## a shorted capacitor of polar (Pca21) Hf0.5Zr0.5O2 (001) between Ti-ended TiN(111) electrodes, 8 cation planes thick, ordered alloy, rock-salt TiN strained to fit the film, abrupt single-domain model, polarization counted from cubic fluorite, with 1/2 N added for each outermost cation at its top interface, polarized away from the top interface, at the interface that the polarization points away from
r2SCAN+rVV10 results
remark: not checked against measurements; the film became distorted at an interface
area-normalised count of contacts from film oxygen to electrode titanium: 22.7 per nm²
minimum distance between O in the film and Ti in the electrode: 2.07 angstrom
average contact length d_avg from oxygen in the film to titanium in the electrode: 2.14 angstrom
area-normalised count of contacts from film nitrogen to electrode titanium: 11.4 per nm²
minimum distance between N in the film and Ti in the electrode: 2.08 angstrom
average contact length d_avg from nitrogen in the film to titanium in the electrode: 2.14 angstrom